Simulation summary

Within r²SCAN, a Si monovacancy near the interface between Al2O3 and Si(001) (3.0 Å into the Si from interface 2, the lower (001) face of Si against Al2O3, at a site bonded to 4 Si, Fermi level at the VBM of Si, against Si) (remark: one site in one model; not checked against measurements) is found to have a defect formation energy in charge state -1 of 4.52 eV. C2 adsorbed on the Ru(10-15) surface precovered with 8.9 × 10^14 O atoms/cm² (1.35 nm² cell) was studied in rev-vdW-DF2 (remark: this method missed its lab check on clean surfaces; the layer rearranges into a higher form than its reference, and a lower one may exist; the search may have missed a lower arrangement of the layer), where its E_f (vs. CH4(g), H2(g)) equals 3.25 eV and its ΔE_ads relative to the clean surface (positive = weaker adsorption) equals 1.33 eV. CH2N on the Sc/Si-terminated ScSi(010) surface (c < a < b setting) was studied in r²SCAN+rVV10//rev-vdW-DF2 (remark: the same calculation in rev-vdW-DF2 missed its lab check), where its E_form (ref. CH4(g), NH3(g), H2(g)) equals 1.09 eV. CCF3 adsorbed on the Ir(111) surface precovered with 5.8 × 10^14 O atoms/cm² (1.03 nm² cell) was studied in rev-vdW-DF2 (remark: this method missed its lab check on clean surfaces), where its E_form (ref. CH4(g), HF(g), H2(g)) equals 3.23 eV and its ΔE_ads relative to the clean surface (positive = weaker adsorption) equals 0.48 eV. Within HSE06 (relaxed in HSE06), fluorine incorporated in place of oxygen in an amorphous In-Ga-O network (In-to-Ga ratio of 3 to 1) (at an O site originally bonded to Ga at 1.91 Å, In at 2.20 Å, In at 2.21 Å, In at 2.33 Å, Fermi level at the conduction band minimum, against ½F2 and ½O2) (remark: a learned potential made the glass; not checked against measurements; one site in one model; includes a lasting rearrangement of the glass) is found to have a formation energy in charge state +1 of -0.81 eV. a near-interfacial Ge_i defect in a heterostructure of HfO2/SiO2 on Si0.75Ge0.25(001) epitaxially strained to Si (1.4 Å into the amorphous SiO2 from interface 4, the lower (001) face of Si0.75Ge0.25 against SiO2, bonded to 3 O at charge +2, bonded to 1 H + 1 O + 2 Si at charge 0, Fermi level at the VBM of Si0.75Ge0.25, against Ge) was studied in HISS (remark: one site in one model; not checked against measurements), where its defect formation energy in charge state +2 equals 2.37 eV. Within HSE06 (relaxed in HSE06), interstitial Cl in amorphous In-Zn oxide (In:Zn = 1:2) (mean over sites, Fermi level at the conduction band minimum, against ½Cl2) (remark: a learned potential made the glass; not checked against measurements) is found to have a formation energy in charge state -1 of -0.65 eV. CH3O adsorbed on Mo(110) precovered with 1.1 PhMe per nm² (1.75 nm² cell) was studied in RPBE//rev-vdW-DF2 (remark: the same calculation in rev-vdW-DF2 missed its lab check on clean surfaces), where its E_form (ref. CH4(g), H2O(g), H2(g)) equals 0.41 eV. O interstitial defect in the vicinity of the orthorhombic Hf0.5Zr0.5O2(100)/a-Al2O3 interface (4.1 Å into the amorphous Al2O3 from interface 1, bonded to 3 Al at charge 0, bonded to 3 Al at charge -2, Fermi level at the VBM of orthorhombic Hf0.5Zr0.5O2, against O2 molecules) was studied in r²SCAN (remark: one site in one model; the defect moves or rebonds away from this site; not checked against measurements), where its defect formation energy in charge state 0 equals 0.79 eV. a MoO(OH)Br2 surface species on tetragonal MoSi2(110) with Mo and Si in the outermost layer was studied in optB88-vdW//rev-vdW-DF2 (remark: the same calculation in rev-vdW-DF2 missed its lab check), where its energy of formation from Mo(s), HBr(g), H2O(g) and H2(g) equals -5.14 eV. O_i at the SiO2/GaN interface for both polarities of GaN (5.1 Å into the GaN from interface 2, the N face, (000-1), of GaN against SiO2, bonded to 4 Ga at charge +2, bonded to 3 Ga at charge -2, Fermi level at the VBM of GaN, against O2 molecules) was studied in HISS (remark: one site in one model; not checked against measurements), where its defect formation energy in charge state 0 equals 1.67 eV, its defect formation energy in charge state -1 equals 5.60 eV and its defect formation energy in charge state -2 equals 8.30 eV. Within r²SCAN, interstitial H near the pseudomorphic Al0.25Ga0.75As/GaAs(001) interface (5.6 Å into the Al0.25Ga0.75As from interface 1, bonded to 1 As + 1 Ga at charge +1, bonded to 1 Al at charge -1, Fermi level at the VBM of GaAs, against H2 molecules) (remark: one site in one model; its depth differs with its charge; not checked against measurements) is found to have a defect formation energy in charge state -1 of 1.91 eV. Within r²SCAN, interstitial C near the interface of SiO2 on 4H-SiC(1-100) (6.2 Å into the 4H-SiC from interface 2, bonded to 1 C + 2 Si at charge +2, bonded to 4 Si at charge -2, Fermi level at the VBM of 4H-SiC, against graphite) (remark: one site in one model; its depth differs with its charge; not checked against measurements) is found to have a defect formation energy in charge state -1 of 8.28 eV. Within HISS, S_O near the a-HfO2/monolayer WS2 interface (1.3 Å into the amorphous HfO2 from interface 1, at a site bonded to 3 Hf, Fermi level at the VBM of monolayer WS2, against orthorhombic S8 and O2 molecules) (remark: one site in one model; not checked against measurements) is found to have a defect formation energy in charge state +1 of 2.52 eV and a defect formation energy in charge state 0 of 2.81 eV. BH2 adsorbed on the Rh(111) surface precovered with 11.9 × 10^14 F atoms/cm² (1.01 nm² cell) was studied in rev-vdW-DF2 (remark: this method missed its lab check on clean surfaces), where its E_f (vs. BH3(g), H2(g)) equals -1.07 eV and its ΔE_ads relative to the clean surface (positive = weaker adsorption) equals 1.22 eV. Within HISS, O_i near the a-HfO2/a-InGa3Zn2O8 interface (3.1 Å into the amorphous HfO2 from interface 1, bonded to 1 Hf + 2 O at charge +2, bonded to 4 Hf at charge -2, Fermi level at the VBM of amorphous InGa3Zn2O8, against O2 molecules) (remark: one site in one model; the defect moves or rebonds away from this site; not checked against measurements) is found to have a defect formation energy in charge state +1 of -1.57 eV and a defect formation energy in charge state 0 of 0.73 eV.